Simulation summary

When tetrakis(dimethylamido)hafnium adsorbed on a full inhibitor layer of 1-hexene (bound by BuCHCH2 → C6H11* + ½ H2; 3.4 per nm²), less one molecule per cell, on bare W(110) slab (supercell area of 1.48 nm²) is calculated with transition-state theory on r2SCAN+rVV10 (remark: not checked against measurements; with estimated vibrations), the Arrhenius activation energy of molecular desorption (250 °C) is 0.83 eV, the log10 of the prefactor of molecular desorption in s⁻¹ (250 °C) is 19.1, the log10 of the rate constant of molecular desorption in s⁻¹ (150 °C) is 9.2, the log10 of the rate constant of molecular desorption in s⁻¹ (250 °C) is 11.1 and the log10 of the rate constant of molecular desorption in s⁻¹ (350 °C) is 12.4.